- a 5-atom W cluster on TiN(111), with a full layer of O in the places of the next N, and H on one O in three, lowest form found, unreacted with the surface: RPBE (remark: the same calculation in r2SCAN+rVV10 missed its lab check; rests on an intact structure that is metastable against reacting with the surface; an idealized termination) formation energy per atom with respect to bulk metal 3.16 eV, Eb = (E_slab + n E_atom − E_cluster/slab)/n 4.49 eV, fragmentation energy into adsorbed clusters of 3 and 2 atoms 5.60 eV
- a 2-atom Cu cluster on Si(100)-(2×1), with one F on each dimer atom, lowest form found, including any reaction with the surface: DFT (PBEsol) (remark: the same calculation in r2SCAN+rVV10 missed its lab check; an atom lies within the surface; it reacts with the surface, and a lower structure may well be missing) formation energy per atom with respect to bulk metal 1.35 eV, Eb = (E_slab + n E_atom − E_cluster/slab)/n 2.73 eV
- Rh_3/SiO2(101) (α-cristobalite, 4.9 Si-CH3 nm⁻²), lowest-energy structure found, unreacted with the surface: DFT (PBEsol) (remark: the same calculation in r2SCAN+rVV10 missed its lab check; rests on an intact structure that is metastable against reacting with the surface) formation energy per atom with respect to bulk metal 3.60 eV, Eb = (E_slab + n E_atom − E_cluster/slab)/n 3.07 eV
- 3-atom iridium cluster on an unsupported MoS2 monolayer with one out of 16 upper-layer S atoms missing, lowest-energy structure found, unreacted with the surface: r²SCAN+rVV10 (remark: this method missed its lab check) formation energy per atom with respect to bulk metal 2.25 eV, Eb = (E_slab + n E_atom − E_cluster/slab)/n 5.33 eV